Simulation summary

r²SCAN+SOC predicts that monoclinic C13H10N4S (space group C2/c, #15) has a spin-splitting energy ΔE (VB) of 0.00 meV, a VB spin-splitting coefficient α of 0.00 eV Å, a spin-splitting energy ΔE (CB) of 0.00 meV and a SOC-induced spin-splitting parameter α (conduction band) of 0.00 eV Å.
r2SCAN meta-GGA gives monoclinic Ni3RhZn (space group P2_1/m, #11) a Rh atomic magnetic moment μ(Rh) of 0.57 μB.
r2SCAN meta-GGA gives BaZrSiO5 (space group C2/c) an average Bader charge of Ba of 1.62 e, an average Bader charge of Zr of 2.71 e, an average Bader charge of Si of 3.30 e and an average Bader charge of O of -1.53 e.
r2SCAN meta-GGA gives half-Heusler TiPtGe (space group F-43m, #216) an elastic tensor component C11 of 227 GPa, an elastic tensor component C12 of 138 GPa and an elastic tensor component C44 of 88.8 GPa.
r²SCAN+U shifted to the HSE06 gap predicts that Ag5CoF8 (space group I-4) has a direct absorption onset at α = 10 μm⁻¹ of 1.62 eV, an α_dir(589 nm) of 37 per μm and an ideal PCE at 0.5 μm absorber thickness (direct transitions only) of 31.8 %.
r2SCAN meta-GGA gives ScRh2Bi (space group Fm-3m) a Re ε_r at 633 nm wavelength of 6.1 and an imaginary part of the dielectric constant at a wavelength of 633 nm of 16.
r2SCAN meta-GGA predicts that hexagonal YF3 (space group P6_3/mmc, #194) has a main component V_zz of the EFG tensor at Y of -3.20 ×10²¹ V/m² and an yttrium electric field gradient (EFG) asymmetry parameter of 0.00.
r2SCAN meta-GGA predicts that tetragonal Fe4Pd15Zn (space group P4/mmm, #123) has a main component V_zz of the EFG tensor at Zn of 0.41 ×10²¹ V/m², a zinc electric field gradient (EFG) asymmetry parameter of 0.00, an absolute value of eQV_zz/h at the zinc nucleus of 1.21 MHz and a Zn NQR frequency ν_NQR (highest line) of 0.362 MHz.
r²SCAN+U+rVV10 predicts that trigonal NiSnBr6 (space group P-31c, #163) has an E(VB) − E(VB−1) in the spin channel of the valence-band maximum of 0.00 eV.
r2SCAN meta-GGA predicts that tetragonal YHfCu2 (space group P4/mmm, #123) has a formation energy per atom of -0.2 eV per atom.
r2SCAN meta-GGA predicts that monoclinic Y5NiS4 (space group C2/m, #12) has an interband contribution to ε_2 at 0.5 eV of 62, an interband contribution to ε_2 at 0.75 eV of 38, an interband contribution to ε_2 at 1 eV of 23, an interband contribution to ε_2 at 1.25 eV of 16, an interband contribution to ε_2 at 1.5 eV of 11 and an interband contribution to ε_2 at 2 eV of 7.5.
r²SCAN+rVV10 predicts that C8H8CuF6N4Sb (space group P-1) has a mass density of 2.45 g/cm³.